DFT results

O-vacancy defect in an a-In-Zn-O film composition of In:Zn = 2:1 (atomic), 168-atom supercell, sample 8
functional: HSE06 + transition-state theory with r2SCAN prefactors
remark: a learned potential made the glass; not checked against measurements; the highest saddle's energy is only estimated; corrected for the glass's own relaxation
effective activation energy of defect diffusion, charge state +2, 100 to 400 °C: 1.66 eV
log10 of the frequency factor D0 for diffusion in cm²/s, charge +2, 100–400 °C: 0.7

amorphous oxide with a metal composition of In:Ga:Zn = 1:1:4, O atom (of a hydroxyl; neighbours Zn at 2.04 Å (which has 5 O), Zn at 2.05 Å (4 O), In at 2.14 Å (5 O); H at 0.991 Å; 0.99 Å from the defect) at interstitial H (charge +1; as a hydroxyl; nearest metals In at 2.5 Å, Zn at 2.5 Å, Zn at 2.5 Å, Zn at 2.7 Å and In at 2.8 Å)
functional: LAK with a full core hole on r2SCAN geometries
remark: such values missed their lab check; a learned potential made the glass; includes a lasting rearrangement of the glass
shift in the O K-edge absorption threshold with respect to the same atom without the defect: 2.00 eV
O K-edge absorption centroid shift relative to the same atom without the defect: 1.02 eV

gaseous (CH3)3CNH2, 10 Pa diluted in 100 Pa N2
functional: unimolecular rate theory on CCSD(T)//PBE0-D3(BJ)
remark: the same calculation in ωB97M-V missed its lab check on main-group rates
log10 of an upper bound on the summed rates of all one-step unimolecular decomposition channels in s⁻¹ at 100 °C: -27.6
log10 of an upper bound on the summed rates of all one-step unimolecular decomposition channels in s⁻¹ at 200 °C: -18.3
log10 of an upper bound on the summed rates of all one-step unimolecular decomposition channels in s⁻¹ at 300 °C: -11.8
log10 of an upper bound on the summed rates of all one-step unimolecular decomposition channels in s⁻¹ at 400 °C: -7.1
temperature at which the maximum estimate of the total one-step unimolecular dissociation rate reaches 0.01 s⁻¹: 560 °C

CH3NC(CH3)NCH(a) → CH3NC(CH3)NC(a) + H(a) on CoSi(100)-Co/Si
functional: rev-vdW-DF2
remark: not checked against measurements
energy change of the surface reaction, each species adsorbed on its own: 0.55 eV

non-crystalline Ga-Zn oxide of metal composition Ga:Zn = 1:2, O atom (bonded to 1 Ga and 2 Zn at 1.85 to 1.98 Å), quenched, defect-free, sample ID 2
functional: LAK on r2SCAN geometries
remark: such values missed their lab check; a learned potential made the glass
¹⁷O C_Q: 4.48 MHz

cluster of 4 Ag atoms on Mo(110), before reaction with the surface
functional: RPBE
remark: the same calculation in r2SCAN+rVV10 missed its lab check
energy of the heaped or upright form less the flat-lying form: 0.79 eV

monoclinic Ga2O3, pair made of carbon at the oxygen position and germanium at the gallium position, charge state +1, O site with 3 Ga neighbours at 1.84–1.94 Å and Ga site with 4 O neighbours at 1.84–1.87 Å
functional: r2SCAN
remark: such values missed their lab check, which had only other elements
initial-state Ga 2p core-level binding energy shift relative to the pristine crystal for an atom 2.4 Å from the defect center: 0.18 eV
initial-state Ga 2p core-level binding energy shift relative to the pristine crystal for an atom 2.6 Å from the defect center: 0.14 eV
initial-state EB(defective) − EB(pristine) for Ga 2p, averaged over 2 atoms 3.1 Å from the defect center: 0.78 eV
initial-state Ga 2p core-level binding energy shift relative to the pristine crystal for an atom 3.8 Å from the defect center: 0.82 eV
initial-state Ga 2p core-level binding energy shift relative to the pristine crystal for an atom 3.9 Å from the defect center: 0.39 eV

gaseous AlH3(py), name: trihydrido(pyridine)aluminium
functional: r2SCAN-D4//ωB97X-D3(BJ)
remark: not checked against measurements
VIE: 9.05 eV
adiabatic ionisation energy: 8.11 eV
vertical electron affinity: 0.49 eV
EA (adiabatic): 0.95 eV
E(neutral) − E(anion) at the anion's equilibrium geometry: 1.13 eV

non-crystalline Ga-Zn oxide of metal composition Ga:Zn = 1:5, O atom (bonded to 3 Zn; 3.91 Å from the defect) at interstitial H (charge -1; as a hydroxyl; nearest metals Zn at 2.4 Å, Zn at 2.4 Å, Zn at 2.4 Å, Ga at 2.9 Å and Zn at 2.9 Å)
functional: HSE06 on r2SCAN geometries
remark: such values missed their lab check; a learned potential made the glass; metals trap two of the electrons, and in HSE06 such forms are almost never as stable as charge +1
¹⁷O C_Q: 6.01 MHz

the gas-phase dissociative electron attachment e⁻ + Mo(OMe)3 → Mo(OMe)2 + OCH3⁻
functional: r2SCAN-D4//ωB97X-D3(BJ)
remark: not checked against measurements; a ground state's spin is unsure
thermodynamic threshold energy at 0 K: 2.82 eV

amorphous In-Ga-Zn oxide (In:Ga:Zn = 3:1:1), O atom (neighbours Ga at 1.83 Å (which has 3 O), In at 2.10 Å (6 O), In at 2.21 Å (5 O); 3.01 Å from the defect) at an O vacancy (charge +1; the missing O was bonded to 2 In, 1 Ga and 1 Zn; nearest metals Ga at 1.6 Å, In at 2.2 Å, In at 2.3 Å, Zn at 2.6 Å and Ga at 3.2 Å)
functional: r2SCAN
remark: not checked against measurements; a learned potential made the glass; the structure isn't a minimum in HSE06; it may ionize in a larger cell; this form is never the stable one in HSE06
A_iso(¹⁷O): -44.4 MHz
smallest-magnitude ¹⁷O A-tensor principal component: -35.9 MHz
¹⁷O hyperfine coupling Ayy (intermediate-magnitude principal value): -36.0 MHz
¹⁷O hyperfine coupling Azz (largest-magnitude principal value): -61.1 MHz

gaseous Ru(CH3NC(CH3)NCH2)(Me-amd)(CO)2, Me-amd: N,N'-dimethylacetamidinate
functional: ωB97M-V//ωB97X-D3(BJ)
2S+1 (ground state): 2

gaseous WClBr, name: bromochlorotungsten
functional: PBE0-D3(BJ)//ωB97X-D3(BJ)
remark: not checked against measurements; a ground state's spin is unsure; the ion may have a lower form
EA (adiabatic): 1.94 eV
E(neutral) − E(anion) at the anion's equilibrium geometry: 2.22 eV

solid Ga2(C2H7N2)2H4 (C2H7N2 has SMILES CN(C)[NH-]), molecular crystal, space group Cc, 2 formula units per primitive cell
functional: r2SCAN-D4//rev-vdW-DF2
remark: the same calculation in rev-vdW-DF2 missed its lab check on differences between like compounds; melting and decomposition are ignored; this method overstates metal-organics' vapor pressures, on average over tenfold
log10 of the 25 °C saturation vapor pressure in Pa: -0.2
log10 of the 75 °C saturation vapor pressure in Pa: 2.1
log10 of the 125 °C saturation vapor pressure in Pa: 3.8
sublimation temperature T_sub at a vapour pressure of 1 mmHg: 349 K

unpassivated MgO(100) surface, reaction Mg* + H(Me2amd)(g) → Mg(Me2amd)* + H* (on O) (Me2amd = N,N'-dimethylacetamidinate) at a top Mg atom (originally bonded to 5 O), simulation cell with a 1.41 nm² cross-section parallel to the surface
functional: RPBE//r2SCAN+rVV10
remark: not checked against measurements; a state may be metastable
energy of reaction for ligand uptake: 0.27 eV

dissociative ionization of gas-phase YCl2(NCO) by electron impact to give YCl(NCO)⁺ + Cl + 2e⁻
functional: PBE0-D3(BJ)//ωB97X-D3(BJ)
remark: not checked against measurements
thermodynamic threshold energy at 0 K: 11.68 eV

uncovered (0001) face of ruthenium, N atom (in C6H18HfN3; bonded to 2 C and Hf) of the adsorbed product of the step Hf(NMe2)4 → Hf(NMe2)3* + NMe2*, at a coverage of 0.99/nm²
functional: r2SCAN on r2SCAN+rVV10 geometries
remark: the product may have lower forms; the hole is probably overscreened in this small cell
Bader charge on N in the core-hole state, including the charge of the hole: -1.20 e
adsorbate Bader electron gain in the core-hole state (overstates charge transfer): 0.73

dissociation of BFCl into BCl and F in the gas phase
functional: B2GP-PLYP-D3(BJ)//ωB97X-D3(BJ)
remark: not checked against measurements
bond cleavage energy at 0 K: 5.47 eV

amorphous oxide with a metal composition of In:Ga:Zn = 1:3:6, Zn atom (neighbours O at 1.95, 2.03, 2.09, 2.09 and 2.21 Å; nearest metal Zn at 2.67 Å; 2.82 Å from the defect) at interstitial H (charge +1; as a hydroxyl; nearest metals Zn at 2.4 Å, Zn at 2.5 Å, Zn at 2.6 Å, Zn at 2.8 Å and Zn at 2.9 Å)
functional: HSE06 ΔSCF on r2SCAN geometries
remark: not checked against measurements; a learned potential made the glass; includes a lasting rearrangement of the glass; without the cell's charged background, about 0.2 eV higher per unit of positive charge
ΔEB(Zn 2p) with respect to the pristine-film Zn average: -0.28 eV

HCHO adsorbed on Al-terminated RuAl(100)
functional: RPBE//rev-vdW-DF2
remark: the same calculation in rev-vdW-DF2 missed its lab check
adsorption energy (negative values indicate binding): -1.42 eV
E_form (ref. CH4(g), H2O(g), H2(g)): 0.95 eV

gas-phase reaction Ir(Me-amd)(C2H4)2 → Ir(C2H4)2 + Me-amd, Me-amd: N,N'-dimethylacetamidinato
functional: ωB97M(2)//PBE0-D3(BJ)
remark: not checked against measurements; far from the other functionals
reaction enthalpy for bond cleavage at 298 K: 364.0 kJ mol⁻¹

amorphous In-Ga oxide (In:Ga = 1:1), hydroxyl's O at interstitial H (charge +1)
functional: r2SCAN with half a core hole
remark: such values missed their lab check; a learned potential made the glass; some sites include a lasting rearrangement of the glass
shift of the centroid of the O K-edge absorption (relative to the same atom without the defect, mean over the 3 sites where it's bonded to 3 In): 1.44 eV
mean O K-edge XAS centroid shift for the 4 sites bonded to 1 In and 1 Ga, relative to the same atom in the defect-free structure: 1.62 eV

isolated neutral Al–Mn atom pair, lowest electronic state found, interaction energy divided by the bare nuclear Coulomb repulsion
functional: scalar-relativistic r2SCAN
remark: not checked against measurements
interatomic screening function at 1 Å separation: 0.0130
interatomic screening function at 1.1 Å separation: 0.00899
interatomic screening function at 1.2 Å separation: 0.00630
interatomic screening function at 1.3 Å separation: 0.00438
interatomic screening function at 1.4 Å separation: 0.00304
interatomic screening function at 1.5 Å separation: 0.00207

oxidation by aqueous H2O2 of the Si–Si bond in silicon modeled as a SiH2(OH)–SiH2OH cluster, 3 more waters included explicitly, 1 mol dm⁻³ etchant, oxidation proceeds stepwise
functional: ωB97M-V/SMD//B3LYP-D4
remark: this method missed its lab check
G(reactant complex) − G(separated reactants) at 25 °C: 18.6 kJ mol⁻¹
free-energy difference at 25 °C (first intermediate, an adduct, minus separated reactants): 82.9 kJ mol⁻¹
ΔG of the second intermediate vs. separated reactants (adduct, 25 °C): 33.1 kJ mol⁻¹
Gibbs energy of the third transition state relative to the separated reactants (2 Si-O bonds form, Si-Si breaks, O-O breaks and 2 H transfers, 25 °C): 88.5 kJ/mol
product-complex free energy at 25 °C, referenced to the free reactants: -562.3 kJ mol⁻¹